Calculated properties

Crystal, System, Functional, Remark, Result
amorphous Ga-Zn-O with Ga:Zn = 5:1, "O atom (neighbours Ga at 1.80 Å (which has 4 O), Ga at 1.86 Å (4 O), Zn at 1.99 Å (4 O)), quenched, defect-free, sample ID 3, 1 eV broadening applied, energy calibrant: measured ZnO peak", r²SCAN with half a core hole, such values missed their lab check; a learned potential made the glass, "O K-edge absorption onset at a cross section of 0.25 Mb 532.56 eV; E_centroid (O K-edge XAS, 528–548 eV) 539.19 eV; oxygen K-shell absorption peak energy Ep (only peak) 536.7 eV"
amorphous oxide with a metal composition of In:Ga:Zn = 2:1:3, "O atom (neighbours Ga at 1.95 Å (which has 5 O), Zn at 2.11 Å (3 O), In at 2.34 Å (5 O), In at 2.36 Å (6 O), In at 2.46 Å (5 O); 2.1 Å from the defect) at an O vacancy (charge 0; the missing O was bonded to 2 In and 1 Zn; nearest metals Zn at 1.3 Å, In at 2.1 Å, In at 2.2 Å, Ga at 2.9 Å and Ga at 3.0 Å), broadening of 1 eV, energy axis shifted so the ZnO peak matches experiment", LAK with a full core hole on r²SCAN geometries, such values missed their lab check; a learned potential made the glass, "O K-edge absorption onset at a cross section of 0.25 Mb 531.48 eV; E_centroid (O K-edge XAS, 528–548 eV) 538.54 eV; energy of the 1st of 3 peaks in the oxygen K-edge X-ray absorption spectrum 532.9 eV; hν at the 2nd of 3 O K-edge absorption maxima 538.1 eV; O K-edge XANES peak position (peak 3 of 3) 546.0 eV"